formula; space group; case; functional; remark; E_f [eV]
RuAgBi2O6; R3; neutral F interstitial, 30-atom cell, from the pure elements; r2SCAN+D3(BJ); doubtful: it includes the strain energy of another functional's geometry; -1.33
InRbCs2I4; P2/m; neutral Cs-on-Rb antisite defect (Cs(Rb)), relative to the pure elements, supercell of 32 atoms; r2SCAN; -; -0.04
SnIn4Mg7; P-3m1; neutral In vacancy (V(In)) (site 1 of 2), relative to the pure elements, supercell of 48 atoms; r2SCAN; doubtful; 1.06
ZnCd3SSe3; Amm2; neutral Se vacancy (V(Se)) (next to 3 Cd and 1 Zn), relative to the pure elements, supercell of 32 atoms; PBEsol; -; 2.60
TaTiC; P3m1; neutral Ti-on-Ta antisite defect (Ti(Ta)), relative to the pure elements, supercell of 27 atoms; r2SCAN; -; -0.05
Rh2La3C2N3; I4/mmm; neutral La vacancy (V(La)) (6-fold site), relative to the pure elements, supercell of 50 atoms; SevenNet-l3i5 (machine-learned potential); -; 1.71
Zr2Pd3Te10; P-1; neutral Te vacancy (site 3 of 5), 30-atom cell, from the pure elements; r2SCAN+D3(BJ); doubtful: it includes the strain energy of another functional's geometry; 0.29
ordered Cd0.5Zn0.5S; Pmm2; neutral Zn-on-Cd antisite defect (Zn(Cd)) (site 2 of 2), relative to the pure elements, supercell of 24 atoms; rMS-RPBEl; doubtful: it includes the strain energy of another functional's geometry; -0.41
Pb5SSe3Te; I4mm; neutral Pb vacancy (V(Pb)) (next to 1 S and 5 Se), relative to the pure elements, supercell of 30 atoms; HSE06; doubtful: it includes the strain energy of another functional's geometry; 2.66
KLaGeSe4; P21; neutral Se vacancy (site 1 of 4), 28-atom cell, from the pure elements; r2SCAN+SOC; doubtful: it includes the strain energy of another functional's geometry; 1.79
GaMg3; R-3m; neutral Mg vacancy (V(Mg)) (site 1 of 2), 32-atom host supercell, Mg-rich regime; r2SCAN; -; 0.55
Mn3Sn2S2; R-3m; neutral Sn vacancy (6-fold site), 28-atom cell, from the pure elements; r2SCAN; doubtful: it includes the strain energy of another functional's geometry; 1.54
ZnPt2CaSi; P4/nmm; neutral Si vacancy (V(Si)), relative to the pure elements, supercell of 30 atoms; optB88-vdW; doubtful: it includes the strain energy of another functional's geometry; 1.65
Cr4GeSe8; F-43m; neutral Cr vacancy (V(Cr)), relative to the pure elements, supercell of 26 atoms; PET-OMat-S (machine-learned potential); -; 2.19
NbTa2Hf3C6; P-1; neutral C vacancy (V(C)) (next to 3 Hf, 2 Nb and 1 Ta), relative to the pure elements, supercell of 24 atoms; PBEsol; -; 1.08
ordered Ba0.5Sr0.25Ca0.25; F-43m; neutral Ba-on-Sr antisite defect (Ba(Sr)), relative to the pure elements, supercell of 32 atoms; r2SCAN; -; 0.10
V15Ru; Pm-3m; neutral C interstitial, 32-atom cell, Ru-rich; MS-B86bl; doubtful: it includes the strain energy of another functional's geometry; -0.66
Si2CGe; Pmc21; neutral Si vacancy (site 4 of 4), 32-atom cell, from the pure elements; MACE-MPA-0 (machine-learned potential); doubtful: it relaxed to a cell whose proportions differ from the given one's by over 8%; 1.10
CuIrLa2Mg4; Amm2; neutral Mg vacancy (V(Mg)) (next to 2 Cu, 1 Ir, 5 La and 4 Mg), relative to the pure elements, supercell of 24 atoms; BLYP; doubtful: it includes the strain energy of another functional's geometry; 1.29
AlTaHf2C3; R3m; neutral Hf vacancy (V(Hf)) (site 2 of 2), relative to the pure elements, supercell of 28 atoms; optB86b-vdW; doubtful: it includes the strain energy of another functional's geometry; 7.67
Al6AgCa; P4/mmm; neutral Al-on-Ca antisite defect (Al(Ca)), relative to the pure elements, supercell of 32 atoms; HSE06; doubtful: it includes the strain energy of another functional's geometry; 2.56
La8Si5As; I-4; neutral La vacancy (V(La)) (site 1 of 2), relative to the pure elements, supercell of 28 atoms; r2SCAN; -; 2.94
V3Ti5C4; Cm; neutral C vacancy (Vac(C)) (site 1 of 4), relative to the pure elements, supercell of 36 atoms; HSE06; doubtful: it includes the strain energy of another functional's geometry; 2.92
Co4NiVS8; R3m; neutral Ni-on-S antisite (next to 4 Co), 28-atom cell, from the pure elements; r2SCAN; doubtful; 3.11
ordered Ba0.5Ca0.5N2; C2; neutral Ca-on-Ba antisite defect (Ca(Ba)), relative to the pure elements, supercell of 24 atoms; PET-MAD-S 1.6 (machine-learned potential); -; 0.27
Ti3WO8; Immm; neutral Ti vacancy (V(Ti)) (site 2 of 2), relative to the pure elements, supercell of 36 atoms; LDA; doubtful: it includes the strain energy of another functional's geometry; 4.82
PdTi2Si2; C2/m; neutral Ti vacancy (V(Ti)) (site 1 of 2), relative to the pure elements, supercell of 30 atoms; PBEsol; -; 2.79
β-technetium trichloride; -; neutral Cl vacancy (V(Cl)) (site 2 of 2), 32-atom host supercell, Cl-rich regime; r2SCAN+SOC; doubtful: it includes the strain energy of another functional's geometry; 2.81
PtSr2I; P21/m; neutral I vacancy (V(I)), relative to the pure elements, supercell of 32 atoms; PET-MAD-S 1.6 (machine-learned potential); -; 3.82
TiCrAgS4; P2/m; neutral interstitial Cr (Cr(i)), relative to the pure elements, supercell of 28 atoms; PBEsol; -; 0.46
MoTa; P4mm; neutral interstitial N atom (N(i)), 24-atom host supercell, Ta-rich regime; PBEsol; -; -1.89
SnPb5S6; C2/m; neutral S-on-Pb antisite defect (S(Pb)) (site 1 of 3), relative to the pure elements, supercell of 36 atoms; r2SCAN; -; 1.79